When the aqueous species Ni(NH₂O)(H₂O)₅⁺ (octahedral, triplet, ligand bound by 1 amine N; ligand, in any protonation state: hydroxylamine) is calculated with B3LYP-D4/C-PCM with 12 explicit outer waters, the mean bond length from Ni to the ligand's amine N is 2.076 Å, the mean bond length from Ni to water is 2.122 Å, the number of hydrogen bonds donated to the outer waters is 9 and the number of hydrogen bonds accepted from the outer waters is 6.